Relaxed structures from a DFT study of an adlayer of CuCp on Al/Cu-terminated η2-CuAl(001) (axes b < c < a)

They can include metastable forms and reference structures, such as a clean host or a free molecule. Learned potentials proposed many of the starting structures, and made any amorphous part.

A slab (Al72C25Cu71H25), relaxed in rev-vdW-DF2 with the first 96 atoms held:
193
Lattice="12.7364 0 0 -3.9308 11.6078 0 0 0 30" pbc="T T F"
Al 2.988 1.012 6
Al 9.356 1.012 6
Cu 0.957 2.48 6.026
Cu 7.325 2.48 6.026
Al 1.677 4.881 6
Al 8.045 4.881 6
Cu -0.354 6.35 6.026
Cu 6.015 6.35 6.026
Al 0.367 8.75 6
Al 6.735 8.75 6
Cu -1.664 10.219 6.026
Cu 4.704 10.219 6.026
Al 0.236 0.08 6.053
Al 6.604 0.08 6.053
Al -1.074 3.949 6.053
Al 5.294 3.949 6.053
Al -2.385 7.819 6.053
Al 3.984 7.819 6.053
Cu 3.058 3.192 7.314
Cu 9.426 3.192 7.314
Cu 1.748 7.061 7.314
Cu 8.116 7.061 7.314
Cu 0.438 10.931 7.314
Cu 6.806 10.931 7.314
Cu 5.284 1.789 7.399
Cu 11.652 1.789 7.399
Cu 3.973 5.659 7.399
Cu 10.341 5.659 7.399
Cu 2.663 9.528 7.399
Cu 9.031 9.528 7.399
Al 0.909 2.464 8.638
Al 7.277 2.464 8.638
Al -0.401 6.334 8.638
Al 5.967 6.334 8.638
Al -1.711 10.203 8.638
Al 4.657 10.203 8.638
Al 3.487 1.181 8.86
Al 9.855 1.181 8.86
Al 2.177 5.05 8.86
Al 8.545 5.05 8.86
Al 0.866 8.919 8.86
Al 7.235 8.919 8.86
Al 4.754 3.767 9.083
Al 11.123 3.767 9.083
Al 3.444 7.636 9.083
Al 9.812 7.636 9.083
Al 2.134 11.505 9.083
Al 8.502 11.505 9.083
Cu 1.69 0.572 10.321
Cu 8.059 0.572 10.321
Cu 0.38 4.442 10.321
Cu 6.748 4.442 10.321
Cu -0.93 8.311 10.321
Cu 5.438 8.311 10.321
Cu 2.605 3.039 10.406
Cu 8.974 3.039 10.406
Cu 1.295 6.908 10.406
Cu 7.663 6.908 10.406
Cu -0.015 10.777 10.406
Cu 6.353 10.777 10.406
Al 3.986 1.35 11.72
Al 10.354 1.35 11.72
Al 0.37 2.282 11.668
Al 6.738 2.282 11.668
Cu 4.707 3.75 11.694
Cu 11.075 3.75 11.694
Al 2.676 5.219 11.72
Al 9.044 5.219 11.72
Al -0.941 6.151 11.668
Al 5.427 6.151 11.668
Cu 3.397 7.62 11.694
Cu 9.765 7.62 11.694
Al 1.366 9.088 11.72
Al 7.734 9.088 11.72
Al -2.251 10.02 11.668
Al 4.117 10.02 11.668
Cu 2.086 11.489 11.694
Cu 8.455 11.489 11.694
Cu 1.75 0.593 12.982
Cu 8.119 0.593 12.982
Cu 0.44 4.462 12.982
Cu 6.808 4.462 12.982
Cu -0.87 8.331 12.982
Cu 5.498 8.331 12.982
Cu 2.666 3.059 13.067
Cu 9.034 3.059 13.067
Cu 1.355 6.928 13.067
Cu 7.723 6.928 13.067
Cu 0.045 10.798 13.067
Cu 6.413 10.798 13.067
Al 4.659 3.734 14.305
Al 11.028 3.734 14.305
Al 3.349 7.604 14.305
Al 9.717 7.604 14.305
Al 2.039 11.473 14.305
Al 8.407 11.473 14.305
Al -1.829 10.168 14.474
Al 7.258 2.427 14.592
Al 0.889 2.484 14.596
Al -0.399 6.287 14.588
Al 5.929 6.347 14.552
Al 4.617 10.208 14.601
Al 3.448 1.133 14.737
Al 0.82 8.94 14.727
Al 9.787 1.168 14.77
Al 2.135 5.03 14.758
Al 8.499 5.015 14.758
Al 7.207 8.908 14.783
Cu 11.789 1.863 16.023
Cu 6.308 4.309 16.043
Cu 4.137 5.712 16.048
Cu 10.487 5.695 16.012
Cu -1.337 8.104 16.011
Cu 1.235 0.484 16.102
Cu 5.429 1.809 16.085
Cu 4.979 8.177 16.137
Cu 2.794 9.587 16.093
Cu 7.562 0.397 16.201
Cu -0.06 4.278 16.234
Cu 9.227 9.568 16.169
Al -0.992 10.445 16.985
Al 7.635 11.249 17.075
Cu 3.342 1.182 17.249
Al 4.003 3.503 17.195
Al 10.461 3.561 17.217
Al 9.043 7.32 17.189
Al 2.693 7.371 17.209
Cu 0.718 8.764 17.235
Cu 9.69 1.206 17.267
Cu 8.393 4.929 17.305
Cu 2.003 4.99 17.282
Cu 7.066 8.845 17.296
Al 7.441 2.633 17.437
Al 6.366 6.447 17.364
Al 5.029 10.309 17.473
Al 1.258 2.549 17.606
Al -0.113 6.427 17.596
Al 1.55 11.27 17.566
Cu -2.969 11.006 18.346
Cu -1.822 8.64 18.372
Cu 4.104 5.698 18.576
Cu 7.911 0.603 18.792
Cu 9.095 2.999 19.194
H 11.553 1.189 19.514
H -1.067 5.084 19.479
H 9.544 6.561 19.488
C -0.985 6.167 19.597
C 0.819 2.199 19.741
C -2.199 6.978 19.672
H 1.534 8.767 19.72
C 1.469 11.009 19.749
C -0.128 1.106 19.769
H 0.394 11.207 19.791
H 0.489 3.234 19.877
H 6.733 5.129 19.915
C 2.031 9.699 19.976
C 5.68 5.319 20.116
H 4.848 3.242 20.197
C 6.369 0.357 20.27
C 4.677 4.314 20.278
H 5.589 7.545 20.342
C -3.423 11.578 20.317
C 2.028 1.69 20.371
C 5.077 6.586 20.373
H 6.15 1.396 20.505
H 2.937 2.258 20.54
C -0.044 6.783 20.5
C -1.92 8.092 20.508
C 3.304 9.838 20.497
H 8.792 10.67 20.628
C 1.848 0.358 20.693
C 3.463 4.961 20.652
H 0.96 6.407 20.688
C 3.705 6.361 20.697
H 4.008 9.043 20.722
C 3.571 11.23 20.698
H 11.256 3.551 20.758
H 2.516 4.473 20.869
H -2.659 8.807 20.868
C 10.191 3.491 20.961
H 2.984 7.125 20.974
C -0.586 7.953 21.007
H 9.935 1.272 21.14
C 9.482 2.26 21.2
H -1.349 11.31 21.156
H 8.345 0.009 21.263
C 9.38 4.55 21.476
H 9.651 5.601 21.493
H -0.078 8.668 21.652
C 8.259 2.596 21.852
C 8.209 3.992 22.014
H 7.502 1.895 22.193
H 7.389 4.546 22.466

A slab (Al72C30Cu72H30), relaxed in rev-vdW-DF2 with the first 96 atoms held:
204
Lattice="12.7364 0 0 -3.9308 11.6078 0 0 0 30" pbc="T T F"
Al 2.988 1.012 6
Al 9.356 1.012 6
Cu 0.957 2.48 6.026
Cu 7.325 2.48 6.026
Al 1.677 4.881 6
Al 8.045 4.881 6
Cu -0.354 6.35 6.026
Cu 6.015 6.35 6.026
Al 0.367 8.75 6
Al 6.735 8.75 6
Cu -1.664 10.219 6.026
Cu 4.704 10.219 6.026
Al 0.236 0.08 6.053
Al 6.604 0.08 6.053
Al -1.074 3.949 6.053
Al 5.294 3.949 6.053
Al -2.385 7.819 6.053
Al 3.984 7.819 6.053
Cu 3.058 3.192 7.314
Cu 9.426 3.192 7.314
Cu 1.748 7.061 7.314
Cu 8.116 7.061 7.314
Cu 0.438 10.931 7.314
Cu 6.806 10.931 7.314
Cu 5.284 1.789 7.399
Cu 11.652 1.789 7.399
Cu 3.973 5.659 7.399
Cu 10.341 5.659 7.399
Cu 2.663 9.528 7.399
Cu 9.031 9.528 7.399
Al 0.909 2.464 8.638
Al 7.277 2.464 8.638
Al -0.401 6.334 8.638
Al 5.967 6.334 8.638
Al -1.711 10.203 8.638
Al 4.657 10.203 8.638
Al 3.487 1.181 8.86
Al 9.855 1.181 8.86
Al 2.177 5.05 8.86
Al 8.545 5.05 8.86
Al 0.866 8.919 8.86
Al 7.235 8.919 8.86
Al 4.754 3.767 9.083
Al 11.123 3.767 9.083
Al 3.444 7.636 9.083
Al 9.812 7.636 9.083
Al 2.134 11.505 9.083
Al 8.502 11.505 9.083
Cu 1.69 0.572 10.321
Cu 8.059 0.572 10.321
Cu 0.38 4.442 10.321
Cu 6.748 4.442 10.321
Cu -0.93 8.311 10.321
Cu 5.438 8.311 10.321
Cu 2.605 3.039 10.406
Cu 8.974 3.039 10.406
Cu 1.295 6.908 10.406
Cu 7.663 6.908 10.406
Cu -0.015 10.777 10.406
Cu 6.353 10.777 10.406
Al 3.986 1.35 11.72
Al 10.354 1.35 11.72
Al 0.37 2.282 11.668
Al 6.738 2.282 11.668
Cu 4.707 3.75 11.694
Cu 11.075 3.75 11.694
Al 2.676 5.219 11.72
Al 9.044 5.219 11.72
Al -0.941 6.151 11.668
Al 5.427 6.151 11.668
Cu 3.397 7.62 11.694
Cu 9.765 7.62 11.694
Al 1.366 9.088 11.72
Al 7.734 9.088 11.72
Al -2.251 10.02 11.668
Al 4.117 10.02 11.668
Cu 2.086 11.489 11.694
Cu 8.455 11.489 11.694
Cu 1.75 0.593 12.982
Cu 8.119 0.593 12.982
Cu 0.44 4.462 12.982
Cu 6.808 4.462 12.982
Cu -0.87 8.331 12.982
Cu 5.498 8.331 12.982
Cu 2.666 3.059 13.067
Cu 9.034 3.059 13.067
Cu 1.355 6.928 13.067
Cu 7.723 6.928 13.067
Cu 0.045 10.798 13.067
Cu 6.413 10.798 13.067
Al 4.659 3.734 14.305
Al 11.028 3.734 14.305
Al 3.349 7.604 14.305
Al 9.717 7.604 14.305
Al 2.039 11.473 14.305
Al 8.407 11.473 14.305
Al -0.447 6.305 14.538
Al -1.789 10.194 14.509
Al 4.576 10.172 14.511
Al 7.251 2.449 14.555
Al 0.888 2.47 14.571
Al 5.944 6.328 14.561
Al 2.122 5.053 14.723
Al 3.457 1.121 14.78
Al 9.835 1.136 14.75
Al 8.492 5.047 14.766
Al 0.803 8.925 14.785
Al 7.172 8.934 14.756
Cu 5.451 1.851 16.033
Cu 4.112 5.742 15.996
Cu 10.482 5.728 16.032
Cu 7.615 0.447 16.1
Cu 1.262 0.477 16.128
Cu 11.842 1.853 16.069
Cu 6.353 4.27 16.09
Cu 4.979 8.135 16.13
Cu -1.364 8.167 16.072
Cu 2.814 9.544 16.075
Cu 9.204 9.524 16.055
Cu -0.054 4.279 16.17
Cu 9.698 1.042 17.25
Al 4.042 3.502 17.236
Al 10.367 3.462 17.24
Cu 2.05 5.033 17.21
Al 7.88 11.193 17.194
Al 1.511 11.297 17.225
Cu 3.374 1.125 17.323
Cu 8.427 4.978 17.325
Al 0.074 6.52 17.287
Al 6.461 6.523 17.34
Cu 0.683 8.945 17.323
Cu 7.068 8.889 17.269
Al 4.966 10.3 17.271
Al -1.374 10.364 17.262
Al 2.723 7.478 17.52
Al 9.145 7.461 17.51
Al 7.696 2.522 17.557
Al 1.307 2.626 17.578
Cu 10.611 5.643 18.481
Cu 4.183 5.675 18.466
Cu 11.627 1.565 18.598
Cu 6.287 4.412 18.585
H -2.172 8.731 19.099
Cu 0.077 10.834 19.174
Cu 6.349 10.959 19.155
H 6.88 1 19.37
C 10.051 7.866 19.53
H 3.706 8.675 19.474
C 7.071 2.048 19.617
C 3.382 7.659 19.722
C 1.079 2.829 19.784
H 2.16 2.979 19.865
H 0.337 4.93 19.902
H 4.935 2.716 19.968
C 5.997 2.952 20.038
H 8.035 8.678 20.019
C 0.143 3.878 20.08
H 1.195 7.903 20.107
H 0.901 0.61 20.196
C 0.425 1.584 20.165
H 9.216 1.978 20.234
C -1.898 6.814 20.192
H -0.806 6.787 20.19
C 8.253 2.471 20.318
C 4.328 6.675 20.263
C 2.108 7.354 20.315
C 8.825 7.973 20.261
H 5.403 6.84 20.352
H 6.013 8.867 20.438
C -1.039 3.319 20.549
H 3.894 10.55 20.501
C 11.868 1.892 20.643
H 10.791 3.855 20.81
C 6.585 3.926 20.88
C 6.026 9.869 20.87
C 3.428 0.368 21.026
H 2.985 1.358 21.027
C 7.964 3.619 21.039
H -2.284 10.584 21.009
C -1.207 10.735 21.015
C 4.839 10.686 21.026
C 4.818 0.077 21.114
H 11.198 1.19 21.143
C 3.581 5.791 21.08
C 2.233 6.214 21.104
C -0.246 9.688 21.102
H 5.617 0.803 21.203
H -0.485 8.633 21.171
C 1.046 10.274 21.161
C 10.05 6.335 21.262
C 8.814 7.015 21.275
H 1.987 9.744 21.28
H 6.063 4.73 21.392
H 8.665 4.206 21.621
H 3.982 4.952 21.646
H 1.434 5.72 21.651
C 6.944 10.28 21.899
H 10.375 5.594 21.991
H 7.991 6.831 21.965
H 7.926 9.846 22.081
C 5.053 11.555 22.107
H 8.283 0.697 22.469
C 6.339 11.297 22.644
H 10.72 0.213 23.486

A slab (Al72C30Cu72H30), relaxed in rev-vdW-DF2 with the first 96 atoms held:
204
Lattice="12.7364 0 0 -3.9308 11.6078 0 0 0 30" pbc="T T F"
Al 2.988 1.012 6
Al 9.356 1.012 6
Cu 0.957 2.48 6.026
Cu 7.325 2.48 6.026
Al 1.677 4.881 6
Al 8.045 4.881 6
Cu -0.354 6.35 6.026
Cu 6.015 6.35 6.026
Al 0.367 8.75 6
Al 6.735 8.75 6
Cu -1.664 10.219 6.026
Cu 4.704 10.219 6.026
Al 0.236 0.08 6.053
Al 6.604 0.08 6.053
Al -1.074 3.949 6.053
Al 5.294 3.949 6.053
Al -2.385 7.819 6.053
Al 3.984 7.819 6.053
Cu 3.058 3.192 7.314
Cu 9.426 3.192 7.314
Cu 1.748 7.061 7.314
Cu 8.116 7.061 7.314
Cu 0.438 10.931 7.314
Cu 6.806 10.931 7.314
Cu 5.284 1.789 7.399
Cu 11.652 1.789 7.399
Cu 3.973 5.659 7.399
Cu 10.341 5.659 7.399
Cu 2.663 9.528 7.399
Cu 9.031 9.528 7.399
Al 0.909 2.464 8.638
Al 7.277 2.464 8.638
Al -0.401 6.334 8.638
Al 5.967 6.334 8.638
Al -1.711 10.203 8.638
Al 4.657 10.203 8.638
Al 3.487 1.181 8.86
Al 9.855 1.181 8.86
Al 2.177 5.05 8.86
Al 8.545 5.05 8.86
Al 0.866 8.919 8.86
Al 7.235 8.919 8.86
Al 4.754 3.767 9.083
Al 11.123 3.767 9.083
Al 3.444 7.636 9.083
Al 9.812 7.636 9.083
Al 2.134 11.505 9.083
Al 8.502 11.505 9.083
Cu 1.69 0.572 10.321
Cu 8.059 0.572 10.321
Cu 0.38 4.442 10.321
Cu 6.748 4.442 10.321
Cu -0.93 8.311 10.321
Cu 5.438 8.311 10.321
Cu 2.605 3.039 10.406
Cu 8.974 3.039 10.406
Cu 1.295 6.908 10.406
Cu 7.663 6.908 10.406
Cu -0.015 10.777 10.406
Cu 6.353 10.777 10.406
Al 3.986 1.35 11.72
Al 10.354 1.35 11.72
Al 0.37 2.282 11.668
Al 6.738 2.282 11.668
Cu 4.707 3.75 11.694
Cu 11.075 3.75 11.694
Al 2.676 5.219 11.72
Al 9.044 5.219 11.72
Al -0.941 6.151 11.668
Al 5.427 6.151 11.668
Cu 3.397 7.62 11.694
Cu 9.765 7.62 11.694
Al 1.366 9.088 11.72
Al 7.734 9.088 11.72
Al -2.251 10.02 11.668
Al 4.117 10.02 11.668
Cu 2.086 11.489 11.694
Cu 8.455 11.489 11.694
Cu 1.75 0.593 12.982
Cu 8.119 0.593 12.982
Cu 0.44 4.462 12.982
Cu 6.808 4.462 12.982
Cu -0.87 8.331 12.982
Cu 5.498 8.331 12.982
Cu 2.666 3.059 13.067
Cu 9.034 3.059 13.067
Cu 1.355 6.928 13.067
Cu 7.723 6.928 13.067
Cu 0.045 10.798 13.067
Cu 6.413 10.798 13.067
Al 4.659 3.734 14.305
Al 11.028 3.734 14.305
Al 3.349 7.604 14.305
Al 9.717 7.604 14.305
Al 2.039 11.473 14.305
Al 8.407 11.473 14.305
Al 0.866 2.464 14.52
Al -0.464 6.311 14.525
Al -1.76 10.175 14.527
Al 4.585 10.17 14.531
Al 7.255 2.449 14.556
Al 5.933 6.331 14.581
Al 7.17 8.927 14.747
Al 3.46 1.144 14.77
Al 9.822 1.127 14.766
Al 8.486 5.048 14.762
Al 2.115 5.051 14.751
Al 0.808 8.917 14.777
Cu 1.304 0.43 16.044
Cu 5.454 1.849 16.029
Cu 11.833 1.85 16.024
Cu 4.095 5.743 16.047
Cu 10.467 5.74 16.035
Cu 7.627 0.456 16.123
Cu -0.054 4.295 16.141
Cu 6.358 4.269 16.086
Cu -1.393 8.158 16.11
Cu 2.82 9.531 16.089
Cu 9.198 9.522 16.062
Cu 4.952 8.138 16.175
Al 10.374 3.471 17.221
Al 0.109 6.517 17.239
Cu 7.049 8.924 17.241
Al 7.918 11.248 17.166
Al 1.497 11.271 17.184
Cu 3.386 1.082 17.336
Cu 9.738 1.068 17.297
Al 1.344 2.559 17.332
Al 4.076 3.484 17.262
Cu 2.053 4.963 17.272
Cu 8.442 4.989 17.321
Cu 0.663 8.945 17.287
Al -1.442 10.32 17.342
Al 4.975 10.328 17.301
Al 6.44 6.518 17.365
Al 9.084 7.468 17.527
Al 7.716 2.53 17.575
Al 2.694 7.462 17.557
Cu 10.736 5.668 18.44
Cu 4.269 5.658 18.517
Cu 11.805 1.721 18.587
Cu 6.368 4.371 18.613
H 6.31 1.242 19.082
Cu 6.483 11.009 19.145
Cu 0.091 10.846 19.174
C 6.797 2.092 19.573
H -1.125 7.994 19.58
H 9.109 8.881 19.63
C 9.377 7.824 19.718
H 1.8 2.251 19.808
H -0.01 4.248 19.765
C -1.983 7.381 19.843
C 2.771 7.582 19.808
H 2.604 8.66 19.781
H 6.697 8.693 19.918
C 0.733 2.151 20.006
H 4.869 3.14 20.105
C -0.215 3.225 20.068
H 0.693 6.769 20.09
H 8.736 1.207 20.244
C 5.955 3.118 20.208
C 1.763 6.642 20.23
C 4.05 6.996 20.186
H 4.311 9.941 20.154
H 4.983 7.546 20.266
C 7.935 1.917 20.428
C 8.579 6.856 20.435
C 0.076 0.97 20.47
C 11.296 2.706 20.552
C -1.977 6.154 20.551
H 7.499 6.886 20.557
C 6.478 9.492 20.628
H -3.409 11.594 20.585
H 10.377 3.267 20.687
C 3.791 5.722 20.737
C 11.474 1.313 20.815
C 2.378 5.515 20.757
C 5.187 10.134 20.773
H -1.095 5.651 20.944
C 9.403 5.852 20.907
H 0.338 8.531 21.043
C 0.237 9.608 21.023
H 1.882 4.618 21.123
H -1.981 9.909 21.106
C -0.985 10.343 21.07
H 2.371 10.3 21.107
C 1.313 10.539 21.059
C 3.276 0.119 21.159
C 4.687 0.237 21.152
H 4.53 5.079 21.203
H 10.762 0.658 21.319
H 2.576 0.939 21.275
H 5.249 1.157 21.258
C 6.644 3.55 21.366
H 9.074 4.967 21.442
C 7.846 2.817 21.486
C 7.202 9.731 21.832
C 5.159 10.744 22.049
H 6.296 4.299 22.077
H 8.204 9.366 22.051
H 8.576 2.928 22.287
H 4.328 11.315 22.462
C 6.389 10.489 22.69
H 6.675 10.849 23.678

A slab (Al72C30Cu72H30), relaxed in rev-vdW-DF2 with the first 96 atoms held:
204
Lattice="12.7364 0 0 -3.9308 11.6078 0 0 0 30" pbc="T T F"
Al 2.988 1.012 6
Al 9.356 1.012 6
Cu 0.957 2.48 6.026
Cu 7.325 2.48 6.026
Al 1.677 4.881 6
Al 8.045 4.881 6
Cu -0.354 6.35 6.026
Cu 6.015 6.35 6.026
Al 0.367 8.75 6
Al 6.735 8.75 6
Cu -1.664 10.219 6.026
Cu 4.704 10.219 6.026
Al 0.236 0.08 6.053
Al 6.604 0.08 6.053
Al -1.074 3.949 6.053
Al 5.294 3.949 6.053
Al -2.385 7.819 6.053
Al 3.984 7.819 6.053
Cu 3.058 3.192 7.314
Cu 9.426 3.192 7.314
Cu 1.748 7.061 7.314
Cu 8.116 7.061 7.314
Cu 0.438 10.931 7.314
Cu 6.806 10.931 7.314
Cu 5.284 1.789 7.399
Cu 11.652 1.789 7.399
Cu 3.973 5.659 7.399
Cu 10.341 5.659 7.399
Cu 2.663 9.528 7.399
Cu 9.031 9.528 7.399
Al 0.909 2.464 8.638
Al 7.277 2.464 8.638
Al -0.401 6.334 8.638
Al 5.967 6.334 8.638
Al -1.711 10.203 8.638
Al 4.657 10.203 8.638
Al 3.487 1.181 8.86
Al 9.855 1.181 8.86
Al 2.177 5.05 8.86
Al 8.545 5.05 8.86
Al 0.866 8.919 8.86
Al 7.235 8.919 8.86
Al 4.754 3.767 9.083
Al 11.123 3.767 9.083
Al 3.444 7.636 9.083
Al 9.812 7.636 9.083
Al 2.134 11.505 9.083
Al 8.502 11.505 9.083
Cu 1.69 0.572 10.321
Cu 8.059 0.572 10.321
Cu 0.38 4.442 10.321
Cu 6.748 4.442 10.321
Cu -0.93 8.311 10.321
Cu 5.438 8.311 10.321
Cu 2.605 3.039 10.406
Cu 8.974 3.039 10.406
Cu 1.295 6.908 10.406
Cu 7.663 6.908 10.406
Cu -0.015 10.777 10.406
Cu 6.353 10.777 10.406
Al 3.986 1.35 11.72
Al 10.354 1.35 11.72
Al 0.37 2.282 11.668
Al 6.738 2.282 11.668
Cu 4.707 3.75 11.694
Cu 11.075 3.75 11.694
Al 2.676 5.219 11.72
Al 9.044 5.219 11.72
Al -0.941 6.151 11.668
Al 5.427 6.151 11.668
Cu 3.397 7.62 11.694
Cu 9.765 7.62 11.694
Al 1.366 9.088 11.72
Al 7.734 9.088 11.72
Al -2.251 10.02 11.668
Al 4.117 10.02 11.668
Cu 2.086 11.489 11.694
Cu 8.455 11.489 11.694
Cu 1.75 0.593 12.982
Cu 8.119 0.593 12.982
Cu 0.44 4.462 12.982
Cu 6.808 4.462 12.982
Cu -0.87 8.331 12.982
Cu 5.498 8.331 12.982
Cu 2.666 3.059 13.067
Cu 9.034 3.059 13.067
Cu 1.355 6.928 13.067
Cu 7.723 6.928 13.067
Cu 0.045 10.798 13.067
Cu 6.413 10.798 13.067
Al 4.659 3.734 14.305
Al 11.028 3.734 14.305
Al 3.349 7.604 14.305
Al 9.717 7.604 14.305
Al 2.039 11.473 14.305
Al 8.407 11.473 14.305
Al -1.784 10.179 14.516
Al 4.597 10.197 14.527
Al 0.893 2.452 14.557
Al 7.259 2.498 14.588
Al -0.424 6.306 14.551
Al 5.916 6.295 14.555
Al 9.834 1.14 14.745
Al 8.479 5.053 14.748
Al 7.181 8.922 14.747
Al 3.459 1.131 14.757
Al 2.114 5.048 14.776
Al 0.806 8.93 14.761
Cu 5.472 1.819 16.036
Cu 11.832 1.852 16.024
Cu 10.481 5.752 15.99
Cu 2.832 9.507 16.048
Cu 1.265 0.46 16.107
Cu 7.643 0.484 16.088
Cu -0.011 4.253 16.099
Cu 4.087 5.743 16.051
Cu -1.371 8.136 16.063
Cu 5.005 8.168 16.083
Cu 9.181 9.549 16.067
Cu 6.281 4.262 16.289
Al 3.973 3.406 17.197
Al 10.404 3.506 17.209
Cu 8.422 5.048 17.245
Al 1.574 11.204 17.224
Al 7.893 11.307 17.228
Cu 3.369 0.998 17.286
Cu 9.759 1.084 17.255
Al 0.065 6.501 17.341
Al 6.486 6.551 17.297
Cu 0.683 8.892 17.285
Cu 7.062 8.957 17.262
Al -1.424 10.28 17.27
Al 4.932 10.342 17.299
Cu 2.057 4.957 17.355
Al 2.758 7.444 17.507
Al 1.353 2.487 17.629
Al 7.733 2.62 17.593
Al 9.133 7.519 17.551
Cu 4.471 5.477 18.428
Cu 10.522 5.68 18.473
Cu 5.303 1.704 18.593
Cu -0.179 4.317 18.574
Cu 0.076 10.676 19.118
H -1.874 8.6 19.234
Cu 6.352 10.982 19.151
H 11.457 2.021 19.492
H 5.219 8.417 19.456
H 1.113 0.85 19.552
C -2.562 7.836 19.603
C 0.96 1.921 19.718
H 8.891 2.225 19.716
C 4.507 7.652 19.745
C 3.082 7.789 19.703
H 2.557 8.748 19.68
C -0.367 2.514 19.819
C 7.826 2.473 19.757
H 7.067 0.364 19.91
H 8.274 8.971 19.86
C 6.844 1.425 20.014
C 8.872 8.103 20.127
C 4.833 6.386 20.28
C -2.063 6.647 20.291
C 2.536 6.581 20.261
C 7.351 3.654 20.426
H 7.868 4.611 20.422
H 1.477 6.368 20.382
H -1.002 6.481 20.477
C 1.806 2.699 20.589
C 3.591 5.718 20.581
H 5.833 6.057 20.552
H 2.875 2.544 20.717
C -0.283 3.63 20.683
C 5.788 2.01 20.754
H 3.246 0.605 21.026
C 6.126 3.378 21.005
H 3.496 4.732 21.02
C 8.541 7.089 21.039
H 6.577 9.015 20.965
H 8.29 11.122 21.037
H -1.132 4.2 21.054
C 6.296 10.058 21.055
C 0.751 10.45 21.121
H 1.735 10.918 21.113
C -0.523 11.143 21.117
C 7.205 11.177 21.109
H 4.976 1.47 21.233
C 1.063 3.721 21.157
C 9.635 6.213 21.156
C 5.024 10.518 21.503
C 10.394 0.68 21.62
H 5.512 4.069 21.577
H 7.602 7.001 21.584
H 4.129 9.903 21.585
C -1.492 10.25 21.645
C 0.505 9.149 21.663
H 10.796 1.674 21.8
H 1.429 4.482 21.843
H 9.69 5.359 21.832
H 1.265 8.388 21.828
H -2.547 10.474 21.786
C 9.078 0.266 21.871
C -0.853 9.046 21.993
H 8.279 0.897 22.256
H -1.343 8.177 22.427
